Calculated properties

* YPdPb (P-62m): DFT (r2SCAN) imaginary part of the interband dielectric function at 0.5 eV 21, imaginary part of the interband dielectric function at 0.75 eV 24, imaginary part of the interband dielectric function at 1 eV 45, imaginary part of the interband dielectric function at 1.25 eV 27, imaginary part of the interband dielectric function at 1.5 eV 23, imaginary part of the interband dielectric function at 2 eV 19
* Eu$_{6}$CrSi$_{2}$S$_{14}$ (P3): DFT (r2SCAN) volume 22.2 Å³/atom
* CaPt5Si3 (Cmcm): DFT (r2SCAN) mean ε2 over 800–2500 nm (interband only, no Drude term) 29
* InCl$_{5}$ (P2/m): hybrid DFT (HSE06) calculated minimum vertical gap between the valence and conduction bands 3.19 eV, calculated E$_{g}$^SOC 3.14 eV
* C22H42 (P-1): hybrid DFT (HSE06) calculated E$_{g}$ 5.75 eV
* Ni2Rh4Sn2B (I4/mmm): DFT (r2SCAN) resistivity–mean free path product along the worst axis 23.7 ×10⁻¹⁶ Ω m², spin polarization of the current -14 %
* MgZrHg2 (P4/mmm): DFT (r2SCAN) unscreened plasma energy of the conduction electrons 5.50 eV, minimum Drude plasma frequency over polarization directions 4.98 eV, lowest plasmon energy ħω_pl 12.84 eV, percentage of solar radiation absorbed by an opaque slab 39 %, visible transmittance T$_{vis}$ at a film thickness of 10 nm 19 %, width of the hyperbolic frequency range 0.00 eV
* Sr$_{2}$N (P$\bar{3}$m1): r²SCAN+rVV10 Re(ε) at 633 nm 5.6, imaginary part of the dielectric function at 633 nm 3.5
* Nd$_{4}$MgIr (F$\bar{4}$3m): DFT (r2SCAN) EFG tensor eigenvalue V$_{zz}$ for Mg -0.01 ×10²¹ V/m²
* K2Zn3(SeO3)4 (C2/c): DFT (r2SCAN) EFG tensor eigenvalue V$_{zz}$ for K 1.41 ×10²¹ V/m², electric field gradient asymmetry η at the potassium nucleus 0.20, K NQCC (absolute value) 2.05 MHz, highest zero-field quadrupole resonance frequency of the K nuclei 1.03 MHz
* HfTiSn (P4/nmm): DFT (r2SCAN) DOS at E$_{F}$ with SOC 0.49 per eV per atom
* Y$_{3}$RuAl$_{3}$Sn$_{2}$ (P$\bar{6}$2m): DFT (r2SCAN) volume 22.0 Å³/atom
* BaPt$_{2}$Ga (Pmmn): DFT (r2SCAN) C44 17.1 GPa, C55 12.1 GPa, C66 32.7 GPa
* GeAs2O7 (P-1): DFT (r2SCAN) E$_{form}$ -1.41 eV/atom
* Ge(SO3)2 (P21/c): DFT (r2SCAN) incompressibility 46 GPa
* Sr8In2P (C2/m): DFT (r2SCAN) volume 44.8 Å³/atom
* CuMn2O4 (I41/amd): hybrid DFT (HSE06) maximum absolute local magnetic moment on Mn (atomic-sphere integration) 3.35 μB, maximum absolute local magnetic moment on Cu (atomic-sphere integration) 0.69 μB
* Ba$_{4}$IrAg$_{2}$ (C2/m): DFT (r2SCAN) Re(ε) at 633 nm 0.14, imaginary part of the dielectric function at 633 nm 13
* Ba$_{2}$NiBiN (P4/mmm): r²SCAN+rVV10 Re(ε) at 633 nm 6.8, imaginary part of the dielectric function at 633 nm 5.3
* Ag3Cr3TiS8 (Cm): DFT (r2SCAN) EFG tensor eigenvalue V$_{zz}$ for Ti -1.03 ×10²¹ V/m², electric field gradient asymmetry η at the titanium nucleus 0.83, Ti NQCC (absolute value) 6.18 MHz, highest zero-field quadrupole resonance frequency of the Ti nuclei 1.23 MHz
* Ti$_{3}$SiN (Cmcm): DFT (r2SCAN) incompressibility 189 GPa
* Sr$_{2}$PtBiN (P4/mmm): r²SCAN+rVV10 Re(ε) at 633 nm 3.7, imaginary part of the dielectric function at 633 nm 4.9
* Mg3Ni2Si3 (Cmcm): DFT (r2SCAN) N(E$_{F}$) 0.34 per eV per atom
* KCa$_{2}$BiCl$_{8}$ (P2/m): r²SCAN shifted to the HSE06 gap with spin–orbit coupling energy at which direct absorption first reaches 1 per micrometre 3.71 eV, calculated absorption onset relative to the band gap 0.02 eV, energy at which direct absorption first reaches 10 per micrometre 3.78 eV, direct contribution to the absorption coefficient at 589 nm 0.00 per μm, ideal solar cell efficiency for a 0.5 μm thick absorber with direct absorption only 0.5 %
* Zr3Zn3N (Fd-3m): DFT (r2SCAN) unscreened plasma energy of the conduction electrons 1.93 eV, lowest plasmon energy ħω_pl 15.26 eV, negative of the ratio of the real to the imaginary part of the permittivity at 633 nm 0.01, percentage of solar radiation absorbed by an opaque slab 46 %, visible transmittance T$_{vis}$ at a film thickness of 10 nm 30 %, mean ε2 over 800–2500 nm (interband only, no Drude term) 40
* KGdZnS$_{3}$ (Cmcm): r²SCAN+rVV10 volume 24.4 Å³/atom
* GeI$_{3}$Br (Pmn2$_{1}$): r²SCAN+rVV10 Bader partial charge averaged over Ge sites 1.10 e, Bader partial charge averaged over I sites -0.23 e, Bader partial charge averaged over Br sites -0.41 e
* Eu$_{3}$Ga$_{2}$ (C2/c): DFT (r2SCAN) shortest Ga–Ga distance 2.53 Å, minimum Eu–Ga interatomic distance 3.12 Å
* Mg$_{2}$Ir$_{3}$Ge (R$\bar{3}$m): DFT (r2SCAN) plasma frequency 3.64 eV, root mean square (RMS) electron velocity on the Fermi surface 3.19 ×10⁵ m/s, ρ$_{0}$ × λ 13.4 ×10⁻¹⁶ Ω m², plasma frequency along the direction where it is lowest 3.00 eV, maximum plasma energy ħω_p 4.67 eV, ρ × λ (best axis) 9.38 ×10⁻¹⁶ Ω m²
* Mn$_{3}$Cr$_{3}$S$_{8}$ (R$\bar{3}$m): DFT (r2SCAN) EFG tensor eigenvalue V$_{zz}$ for Cr -0.83 ×10²¹ V/m², electric field gradient asymmetry η at the chromium nucleus 0.63, Cr NQCC (absolute value) 3.02 MHz, highest zero-field quadrupole resonance frequency of the Cr nuclei 1.61 MHz
* LaRuCuGa$_{2}$ (P4/nmm): DFT (r2SCAN) lanthanum 5d density of states at the Fermi energy per eV per lanthanum atom 0.63, lanthanum 4f density of states at the Fermi energy per eV per lanthanum atom 0.091, ruthenium 4d density of states at the Fermi energy per eV per ruthenium atom 0.81, copper 3d density of states at the Fermi energy per eV per copper atom 0.11, gallium 4s density of states at the Fermi energy per eV per gallium atom 0.046, gallium 4p density of states at the Fermi energy per eV per gallium atom 0.47
* SrCl2F2 (C2/m): DFT (r2SCAN) electron band mass 2.50 m₀